Calculated properties

DFT-HSE06 gives Zr7Ni6 (space group R-3m) a volume of 16.5 Å³ per atom.
HSE06+D3 predicts that C6H3Cl3 (space group C2/c) (-2.4% (001) biaxial strain) has a longest distance from H to its first shell of neighbours of 1.081 Å and a strain normal to the (001) plane of 2.808 %.
LAK predicts that double perovskite Ba2ZnMoO6 has an electron effective mass of 1.53 electron masses.
DFT-r2SCAN predicts that MgB2GeO6 (space group R-3) (+4.5% shear strain between [1-100] and [0001]) has an electron effective mass of 1.06 electron masses.
DFT-HSE06 gives MoCo3Pt2Ni2 (space group P-4m2) (external pressure of 4 GPa) a calculated band gap of 0.00 eV.
WC predicts that TiRuFeAl (space group F-43m) has a formation energy of -0.60 eV per atom.
PET-OMAD-S (machine-learned potential) predicts that Ge3Si4C3 (space group R3m) (+4.5% uniaxial strain along [11-20]) has a volume of 15.1 Å³ per atom.
r²SCAN+D3(BJ) predicts that C16H14IN3Te2 (space group P1) has a formation energy of 0.06 eV per atom.
DFT-HSE06 predicts that LiCu3ZrTe4 (space group P-43m) (applied [001]–[110] shear of +2.4%) has a calculated band gap of 2.17 eV.
WC gives MgZnSn2As4 (space group Ama2) (remark: doubtful: it includes the strain energy of another functional's geometry) an energy relative to the I-4 order of 27.96 meV/atom.
DFT-PBEsol gives Y2CoNi3Si4 (space group P-4m2) (+1.5% biaxial strain in the (100) plane, other dimensions held) a density of states within about 0.2 eV of the Fermi level of 0.526 states/eV per atom, a spin polarisation near the Fermi level of 4.49 %, a largest spin moment on one atom of 0.460 μB, an energy relative to the unstrained cell of 7.013 meV/atom and a mean in-plane stress, positive in tension of 5.158 GPa.
vdW-DF2 gives cesium diuranate (space group C2/m) (under biaxial strain of +2.25% in the (001) plane, other dimensions fixed) an energy relative to the unstrained cell of 11.39 meV/atom and a mean in-plane stress, positive in tension of 3.766 GPa.